| Formula | Symmetry | System | Functional | WF [eV] |
|---|---|---|---|---|
| tetragonal LaAuSb₂(100) | P4/nmm, No. 129 | 8.8 Å film | DFT (PBEsol) | 3.61 |